## [In(H<sub>2</sub>O)<sub>6</sub>]³⁺(aq) + CH<sub>5</sub>N(aq) ⇌ [In(CH<sub>5</sub>N)(H<sub>2</sub>O)<sub>5</sub>]³⁺(aq) + H<sub>2</sub>O, ligand, in any protonation state: methylamine
ωB97M-V/SMD//B3LYP-D4 with 12 explicit outer waters plus a DLPNO-CCSD(T) correction found without them results
remark: the same calculation in ωB97M-V/SMD missed its lab check; the method's mean absolute error on like measurements is 2.3 log units
log₁₀ K<sub>bind</sub> (25 °C): 5.9

## aqueous equilibrium [Co(H2O)6]³⁺ + C6H5O7³⁻ ⇌ [Co(C6H5O7)(H2O)3] + 3 H2O, ligand, in any protonation state: citrate
LC-ωPBE-D3(BJ)/SMD//B3LYP-D4 with no outer waters results
remark: the same calculation in ωB97M-V/SMD missed its lab check; the method's mean absolute error on like measurements is 8.8 log units
log₁₀ K<sub>bind</sub> (25 °C): 48.1

## aqueous equilibrium [Sn(H2O)6]⁴⁺ + F⁻ ⇌ [SnF(H2O)5]³⁺ + H2O
PBE0-D3(BJ)/SMD//B3LYP-D4 with 12 explicit outer waters results
remark: the same calculation in ωB97M-V/SMD missed its lab check; the method's mean absolute error on like measurements is 2.2 log units
log₁₀ K<sub>bind</sub> (25 °C): 10.4

## aqueous-phase reaction [Cd(H<sub>2</sub>O)<sub>7</sub>]²⁺ + NH<sub>2</sub>OH → [Cd(NH<sub>2</sub>OH)(H<sub>2</sub>O)<sub>5</sub>]²⁺ + 2 H<sub>2</sub>O, ligand, in any protonation state: hydroxylamine
r²SCAN-D4/SMD//B3LYP-D4 with no outer waters results
remark: the same calculation in ωB97M-V/SMD missed its lab check; the method's mean absolute error on like measurements is 8.8 log units
log₁₀ K<sub>bind</sub> (25 °C): 1.8

## [Co(H<sub>2</sub>O)<sub>6</sub>]³⁺(aq) + H<sub>2</sub>PO<sub>4</sub>⁻(aq) ⇌ [Co(H<sub>2</sub>PO<sub>4</sub>)(H<sub>2</sub>O)<sub>5</sub>]²⁺(aq) + H<sub>2</sub>O, ligand, in any protonation state: phosphate
PBE0-D3(BJ)/SMD//B3LYP-D4 with 12 explicit outer waters results
remark: the same calculation in ωB97M-V/SMD missed its lab check; the method's mean absolute error on like measurements is 2.2 log units; a structure keeps a stray imaginary mode
log₁₀ K<sub>bind</sub> (25 °C): 3.2

## CH<sub>2</sub>N<sub>5</sub>⁻ binding to [Cu(H<sub>2</sub>O)<sub>4</sub>]⁺ in water to give [Cu(CH<sub>2</sub>N<sub>5</sub>)(H<sub>2</sub>O)] with release of 3 H<sub>2</sub>O, ligand, in any protonation state: 5-aminotetrazolate
PBE0-D3(BJ)/SMD//B3LYP-D4 with no outer waters results
remark: the same calculation in ωB97M-V/SMD missed its lab check; the method's mean absolute error on like measurements is 8.8 log units
log₁₀ K<sub>bind</sub> (25 °C): 11.6

## [Fe(H<sub>2</sub>O)<sub>6</sub>]³⁺(aq) + CHN<sub>4</sub>⁻(aq) ⇌ [Fe(CH<sub>2</sub>N<sub>4</sub>)(OH)(H<sub>2</sub>O)<sub>4</sub>]²⁺(aq) + H<sub>2</sub>O, ligand, in any protonation state: tetrazolate
ωB97M-V/C-PCM//B3LYP-D4 with no outer waters results
remark: the same calculation in ωB97M-V/SMD missed its lab check
log₁₀ K<sub>bind</sub> (25 °C): 21.8

## the aqueous equilibrium [FeCl3(H2O)3] + Cl⁻ ⇌ [FeCl4]⁻ + 3 H2O
ωB97M-V/SMD//B3LYP-D4 with no outer waters results
remark: this method missed its lab check; the method's mean absolute error on like measurements is 8.1 log units
log₁₀ K<sub>bind</sub> (25 °C): 11.0
Δ<sub>r</sub>G⦵(25 °C): -63.0 kJ mol⁻¹